First-principles data

formula & system & method & remark & mixing enthalpy ΔH_mix with respect to PbSe and PbS in the same 2D structure [meV atom⁻¹] \\
\hline
ordered PbSe0.625S0.375 & 2D slab & optB88-vdW & doubtful: the cell and its end members may not have kept one structure & 7.710 \\
ordered PbSe0.25S0.75 & 2D slab & PBE & doubtful: the cell and its end members may not have kept one structure & 7.531 \\
ordered PbSe0.5S0.5 & 2D slab & r2SCAN & doubtful: the cell and its end members may not have kept one structure & 10.06 \\